Computed values

CuMgFeO3 [Pbca] | r2SCAN+U | crystallographic density D_x 4.92 g/cm^3 | energy above the lowest-energy combination of other phases 27 meV/atom
InNiTlI6 [P312] | r2SCAN+U | total magnetic moment per atom 0.00 μB/atom
indium vanadate [Pban] | r²SCAN | crystallographic density D_x 5.86 g/cm^3 | energy above the lowest-energy combination of other phases 110 meV/atom | E_coh per atom 5.24 eV per atom [lab value: InVO4 (phase not stated): density = 4.61 g/cm³ (crystalline phase)]
cubic boron nitride | r²SCAN | total magnetic moment per atom 0.00 μB/atom
aluminum triazide [Pm-3m] | r²SCAN | crystallographic density D_x 1.06 g/cm^3 | energy above the lowest-energy combination of other phases 602 meV/atom | E_coh per atom 4.41 eV per atom
Mn3MoNbP5 [P21/m] | r2SCAN+rVV10 | formation enthalpy -0.71 eV per atom
VFe2O4F [I41/amd] | r2SCAN+U | crystallographic density D_x 3.92 g/cm^3 | energy above the lowest-energy combination of other phases 19 meV/atom
GaReI6 [P6322] | r2SCAN+rVV10 | total magnetic moment per atom 0.00 μB/atom